At the HSE06 level, GeSe in P21/m (carriers: electrons) shows an effective mass m* of electrons along the axis of smallest mass from the HSE06 hybrid functional of 0.08 mₑ, a HSE06 electron effective mass along the heaviest direction of 1.67 mₑ, an assured electron density-of-states effective mass (HSE06) of 0.23 mₑ, a HSE06 Fermi surface complexity factor for electrons of 2, an assured Nv*K* for electrons (HSE06) of 2 and a HSE06 minimum direct CB1–CB2 splitting near the CBM of 0.00 eV. According to HSE06, magnesium arsenide in Fdd2, #43 (carriers: both) has an effective mass m* of electrons along the axis of smallest mass from the HSE06 hybrid functional of 0.30 mₑ, a HSE06 electron effective mass along the heaviest direction of 0.90 mₑ, an assured electron density-of-states effective mass (HSE06) of 0.45 mₑ, a HSE06 Fermi surface complexity factor for electrons of 1.1, an assured Nv*K* for electrons (HSE06) of 1.1 and a HSE06 minimum direct CB1–CB2 splitting near the CBM of 0.23 eV. According to HSE06, ordered Hg0.25Zn0.75Te in I-42m, #121 (carriers: both) has an effective mass m* of electrons along the axis of smallest mass from the HSE06 hybrid functional of 0.10 mₑ, a HSE06 electron effective mass along the heaviest direction of 0.11 mₑ, a conduction-band DOS effective mass from HSE06 of 0.10 mₑ, an assured electron density-of-states effective mass (HSE06) of 0.10 mₑ, a HSE06 Fermi surface complexity factor for electrons of 0.9 and an assured Nv*K* for electrons (HSE06) of 0.9. According to HSE06, ordered GeSe0.5S0.5 in P2_1/m, #11 (carriers: electrons) has an effective mass m* of electrons along the axis of smallest mass from the HSE06 hybrid functional of 0.23 mₑ, a HSE06 electron effective mass along the heaviest direction of 0.67 mₑ, an assured electron density-of-states effective mass (HSE06) of 0.61 mₑ, a HSE06 Fermi surface complexity factor for electrons of 6.1, an assured Nv*K* for electrons (HSE06) of 3.1 and a HSE06 minimum direct CB1–CB2 splitting near the CBM of 0.02 eV. At the HSE06 level, c-indium sesquioxide (carriers: electrons) shows an effective mass m* of electrons along the axis of smallest mass from the HSE06 hybrid functional of 0.23 mₑ, a HSE06 electron effective mass along the heaviest direction of 0.23 mₑ, a conduction-band DOS effective mass from HSE06 of 0.22 mₑ, an assured electron density-of-states effective mass (HSE06) of 0.22 mₑ, a HSE06 Fermi surface complexity factor for electrons of 1 and an assured Nv*K* for electrons (HSE06) of 1. According to HSE06, thallic sulfide in P6_3mc, #186 (carriers: both) has an effective mass m* of electrons along the axis of smallest mass from the HSE06 hybrid functional of 0.36 mₑ, a HSE06 electron effective mass along the heaviest direction of 0.44 mₑ, an assured electron density-of-states effective mass (HSE06) of 1.42 mₑ, a HSE06 Fermi surface complexity factor for electrons of 7.1, an assured Nv*K* for electrons (HSE06) of 7.1 and a HSE06 minimum direct CB1–CB2 splitting near the CBM of 0.00 eV. At the HSE06 level, HgGa2Si6Se2 in R-3m (carriers: electrons) shows an effective mass m* of electrons along the axis of smallest mass from the HSE06 hybrid functional of 0.22 mₑ, a HSE06 electron effective mass along the heaviest direction of 15.41 mₑ, an assured electron density-of-states effective mass (HSE06) of 2.38 mₑ, a HSE06 Fermi surface complexity factor for electrons of 19.5, an assured Nv*K* for electrons (HSE06) of 19.5 and a HSE06 minimum direct CB1–CB2 splitting near the CBM of 0.05 eV. According to HSE06, α-Zn3P2 in P42/nmc (carriers: both) has an effective mass m* of electrons along the axis of smallest mass from the HSE06 hybrid functional of 0.21 mₑ, a HSE06 electron effective mass along the heaviest direction of 0.28 mₑ, a conduction-band DOS effective mass from HSE06 of 0.22 mₑ, an assured electron density-of-states effective mass (HSE06) of 0.22 mₑ, a HSE06 Fermi surface complexity factor for electrons of 0.9 and an assured Nv*K* for electrons (HSE06) of 0.9. According to HSE06, Ga5AsN6 in Cmc2_1, #36 (carriers: electrons) has an effective mass m* of electrons along the axis of smallest mass from the HSE06 hybrid functional of 0.26 mₑ, an assured electron density-of-states effective mass (HSE06) of 1.85 mₑ, a HSE06 Fermi surface complexity factor for electrons of 4.8, an assured Nv*K* for electrons (HSE06) of 4.8, a HSE06 minimum direct CB1–CB2 splitting near the CBM of 0.46 eV and a HSE06 minimum same-k energy spacing from the lowest conduction band to the next near the conduction band minimum (up to 5 eV) of 0.46 eV. At the HSE06 level, Ga2CaN2 in P6_3/mmc, #194 (carriers: electrons) shows an effective mass m* of electrons along the axis of smallest mass from the HSE06 hybrid functional of 0.17 mₑ, a HSE06 electron effective mass along the heaviest direction of 0.25 mₑ, an assured electron density-of-states effective mass (HSE06) of 0.21 mₑ, a HSE06 Fermi surface complexity factor for electrons of 1, an assured Nv*K* for electrons (HSE06) of 1 and a HSE06 minimum direct CB1–CB2 splitting near the CBM of 1.13 eV. According to HSE06, stibnite antimony(III) sulfide in Pnma, #62 (carriers: electrons) has an effective mass m* of electrons along the axis of smallest mass from the HSE06 hybrid functional of 0.20 mₑ, a HSE06 electron effective mass along the heaviest direction of 2.78 mₑ, an assured electron density-of-states effective mass (HSE06) of 1.29 mₑ, a HSE06 Fermi surface complexity factor for electrons of 4.4, an assured Nv*K* for electrons (HSE06) of 4.4 and a HSE06 minimum direct CB1–CB2 splitting near the CBM of 0.00 eV. According to HSE06, HgZn2SbI3 in Pmm2 (carriers: both) has an effective mass m* of electrons along the axis of smallest mass from the HSE06 hybrid functional of 0.16 mₑ, a HSE06 electron effective mass along the heaviest direction of 0.30 mₑ, a conduction-band DOS effective mass from HSE06 of 0.22 mₑ, an assured electron density-of-states effective mass (HSE06) of 0.22 mₑ, a HSE06 Fermi surface complexity factor for electrons of 1 and an assured Nv*K* for electrons (HSE06) of 1. At the HSE06 level, InNaGeO4 in Pnma, #62 (carriers: electrons) shows an effective mass m* of electrons along the axis of smallest mass from the HSE06 hybrid functional of 0.31 mₑ, a HSE06 electron effective mass along the heaviest direction of 0.35 mₑ, a conduction-band DOS effective mass from HSE06 of 0.33 mₑ, an assured electron density-of-states effective mass (HSE06) of 0.33 mₑ, a HSE06 Fermi surface complexity factor for electrons of 1 and an assured Nv*K* for electrons (HSE06) of 1. According to HSE06, Na4CdP2 in Cc (carriers: electrons) has an effective mass m* of electrons along the axis of smallest mass from the HSE06 hybrid functional of 0.12 mₑ, a HSE06 electron effective mass along the heaviest direction of 0.14 mₑ, an assured electron density-of-states effective mass (HSE06) of 0.12 mₑ, a HSE06 Fermi surface complexity factor for electrons of 0.9, an assured Nv*K* for electrons (HSE06) of 0.9 and a HSE06 minimum direct CB1–CB2 splitting near the CBM of 0.87 eV. According to HSE06, BiNa3Se3 in P2_13, #198 (carriers: electrons) has an effective mass m* of electrons along the axis of smallest mass from the HSE06 hybrid functional of 1.45 mₑ, a HSE06 electron effective mass along the heaviest direction of 1.45 mₑ, a conduction-band DOS effective mass from HSE06 of 2.83 mₑ, an assured electron density-of-states effective mass (HSE06) of 2.83 mₑ, a HSE06 Fermi surface complexity factor for electrons of 2.7 and an assured Nv*K* for electrons (HSE06) of 2.7. At the HSE06 level, orthorhombic antimony(III) selenide (carriers: electrons) shows an effective mass m* of electrons along the axis of smallest mass from the HSE06 hybrid functional of 0.17 mₑ, a HSE06 electron effective mass along the heaviest direction of 2.89 mₑ, an assured electron density-of-states effective mass (HSE06) of 0.97 mₑ, a HSE06 Fermi surface complexity factor for electrons of 4.1, an assured Nv*K* for electrons (HSE06) of 4.1 and a HSE06 minimum direct CB1–CB2 splitting near the CBM of 0.00 eV. At the HSE06 level, Co3Ca2SrN3 in Cmmm, #65 (carriers: electrons) (remark: without spin-orbit coupling) shows an effective mass m* of electrons along the axis of smallest mass from the HSE06 hybrid functional of 0.40 mₑ, a HSE06 electron effective mass along the heaviest direction of 0.73 mₑ, an assured electron density-of-states effective mass (HSE06) of 0.59 mₑ, a HSE06 Fermi surface complexity factor for electrons of 1.4, an assured Nv*K* for electrons (HSE06) of 1.4 and a HSE06 minimum direct CB1–CB2 splitting near the CBM of 0.03 eV. At the HSE06 level, GeOsS in P212121 (carriers: electrons) shows an effective mass m* of electrons along the axis of smallest mass from the HSE06 hybrid functional of 0.85 mₑ, a HSE06 electron effective mass along the heaviest direction of 2.44 mₑ, an assured electron density-of-states effective mass (HSE06) of 1.62 mₑ, a HSE06 Fermi surface complexity factor for electrons of 1.6, an assured Nv*K* for electrons (HSE06) of 1.6 and a HSE06 minimum direct CB1–CB2 splitting near the CBM of 0.02 eV. At the HSE06 level, PbSr3SeS3 in Pm-3m, #221 (carriers: electrons) shows an effective mass m* of electrons along the axis of smallest mass from the HSE06 hybrid functional of 0.14 mₑ, a HSE06 electron effective mass along the heaviest direction of 0.14 mₑ, an assured electron density-of-states effective mass (HSE06) of 0.13 mₑ, a HSE06 Fermi surface complexity factor for electrons of 0.9, an assured Nv*K* for electrons (HSE06) of 0.9 and a HSE06 minimum direct CB1–CB2 splitting near the CBM of 1.45 eV. At the HSE06 level, ordered Mg0.5Zn0.5Te in R3m, #160 (carriers: electrons) shows an effective mass m* of electrons along the axis of smallest mass from the HSE06 hybrid functional of 0.13 mₑ, a HSE06 electron effective mass along the heaviest direction of 0.22 mₑ, an assured electron density-of-states effective mass (HSE06) of 0.15 mₑ, a HSE06 Fermi surface complexity factor for electrons of 1, an assured Nv*K* for electrons (HSE06) of 1 and a HSE06 minimum direct CB1–CB2 splitting near the CBM of 1.42 eV. According to HSE06, GaAs5 in Pbam, #55 (carriers: electrons) has an effective mass m* of electrons along the axis of smallest mass from the HSE06 hybrid functional of 0.20 mₑ, a HSE06 electron effective mass along the heaviest direction of 0.53 mₑ, an assured electron density-of-states effective mass (HSE06) of 0.48 mₑ, a HSE06 Fermi surface complexity factor for electrons of 2.1, an assured Nv*K* for electrons (HSE06) of 1.9 and a HSE06 minimum direct CB1–CB2 splitting near the CBM of 0.00 eV. According to HSE06, Sn2HfS4 in Pnma, #62 (carriers: electrons) has an effective mass m* of electrons along the axis of smallest mass from the HSE06 hybrid functional of 0.24 mₑ, a HSE06 electron effective mass along the heaviest direction of 11.89 mₑ, an assured electron density-of-states effective mass (HSE06) of 2.47 mₑ, a HSE06 Fermi surface complexity factor for electrons of 6.9, an assured Nv*K* for electrons (HSE06) of 6.9 and a HSE06 minimum direct CB1–CB2 splitting near the CBM of 0.00 eV. According to HSE06, ZnMgGeO4 in P4_122, #91 (carriers: electrons) has an effective mass m* of electrons along the axis of smallest mass from the HSE06 hybrid functional of 0.32 mₑ, a HSE06 electron effective mass along the heaviest direction of 0.33 mₑ, a conduction-band DOS effective mass from HSE06 of 0.32 mₑ, an assured electron density-of-states effective mass (HSE06) of 0.32 mₑ, a HSE06 Fermi surface complexity factor for electrons of 1 and an assured Nv*K* for electrons (HSE06) of 1. At the HSE06 level, Zr3W3Sb4Te10 in R3m (carriers: electrons) shows an effective mass m* of electrons along the axis of smallest mass from the HSE06 hybrid functional of 0.65 mₑ, a HSE06 electron effective mass along the heaviest direction of 0.71 mₑ, an assured electron density-of-states effective mass (HSE06) of 0.85 mₑ, a HSE06 Fermi surface complexity factor for electrons of 3.3, an assured Nv*K* for electrons (HSE06) of 1.7 and a HSE06 minimum direct CB1–CB2 splitting near the CBM of 0.08 eV.